Computed values

Ru(acac)2(CO)2 adsorbed on Al-terminated RuAl(100) precovered with 1.9 CH3CH(CH2)CH3 per nm², 1.61 nm² cell, acac: acetylacetonate
functional: rev-vdW-DF2
net Bader charge on the adsorbate: -3.48 e
work function change on adsorption: 0.21 eV
highest harmonic wavenumber of the adsorbate: 3071 cm-1

adsorbed P atom on Rh(100)
functional: rev-vdW-DF2
net Bader charge on the adsorbate: 0.07 e
work function change on adsorption (one adsorbate per 1.16 nm²): 0.02 eV
highest harmonic wavenumber of the adsorbate: 275 cm-1

pyridine adsorbed on fluorinated α-Al2O3(0001), with 5.1 terminal F and 5.1 bridging F per nm², coverage 0.73 per nm², intact
functional: r²SCAN+rVV10
remark: a bond of the surface opens
net Bader charge on the adsorbate: 0.08 e
vacuum level shift on adsorption: -1.61 eV

Si2H6 adsorbed on Si-terminated Mo3Si(110) precovered with 8.9 Si per nm², 1.35 nm² cell
functional: rev-vdW-DF2
net Bader charge on the adsorbate: -0.04 e
work function change on adsorption: -0.04 eV
highest harmonic wavenumber of the adsorbate: 2156 cm-1

acetic acid adsorbed on InP(100)-(2×2), ending in P dimers with one H each, coverage 0.72 per nm², intact
functional: r²SCAN+rVV10
net Bader charge on the adsorbate: -0.07 e
vacuum level shift on adsorption: -0.34 eV

Mo((CH3)3CN)2(N(CH3)2)2 adsorbed on Mo(321) precovered with 16.2 B per nm², 1.67 nm² cell
functional: rev-vdW-DF2
remark: an adsorbed state may be short-lived
net Bader charge on the adsorbate: -1.21 e
work function change on adsorption: -1.47 eV
highest harmonic wavenumber of the adsorbate: 3078 cm-1

acetic acid adsorbed on bare Si(111), with adatoms and rest atoms (2×2), coverage 0.65 per nm², intact
functional: r²SCAN+rVV10
remark: at best metastable, as a reacted form is lower in r2SCAN+rVV10; a bond of the surface opens; some Bader basins are ill defined
net Bader charge on the adsorbate: -1.49 e

Sc(Me-amd)Cp2 adsorbed on Al/Sc-terminated Al3Sc(111) precovered with 3.4 C2H5 per nm², 2.03 nm² cell, Me-amd: N,N'-dimethylacetamidinate
functional: rev-vdW-DF2
net Bader charge on the adsorbate: -0.03 e
work function change on adsorption: 0.08 eV
highest harmonic wavenumber of the adsorbate: 3149 cm-1

chd adsorbed on Ru(0001) precovered with 1.9 (Cp) per nm², 1.59 nm² cell, chd: 1,3-cyclohexadiene
functional: rev-vdW-DF2
net Bader charge on the adsorbate: -0.43 e
work function change on adsorption: -0.34 eV
highest harmonic wavenumber of the adsorbate: 3044 cm-1

SiHF2(ads) on Ti5Si3(0001) with Si/Ti termination
functional: rev-vdW-DF2
remark: the program warned about an electronic state
net Bader charge on the adsorbate: -0.82 e
work function change on adsorption (one adsorbate per 1.44 nm²): 0.27 eV
highest harmonic wavenumber of the adsorbate: 1665 cm-1

cyclo-CCCH2CH2CCCH2CH adsorbed on Ir(100)
functional: rev-vdW-DF2
net Bader charge on the adsorbate: -0.63 e
work function change on adsorption (one adsorbate per 1.19 nm²): -0.95 eV
highest harmonic wavenumber of the adsorbate: 3044 cm-1

atomic N adsorbed on Si-terminated NbSi2(10-12) precovered with 2.0 N per nm², 1.53 nm² cell
functional: rev-vdW-DF2
remark: the surface itself rearranges; the search may have missed a lower arrangement of the layer
net Bader charge on the adsorbate: -2.01 e
work function change on adsorption: 0.04 eV
highest harmonic wavenumber of the adsorbate: 721 cm-1

Ir(CO) on Al/Ir-terminated IrAl(110) with 6.8 preadsorbed Al(CH3) per nm², 1.02 nm² cell
functional: rev-vdW-DF2
net Bader charge on the adsorbate: -2.80 e
work function change on adsorption: 0.97 eV
highest harmonic wavenumber of the adsorbate: 1939 cm-1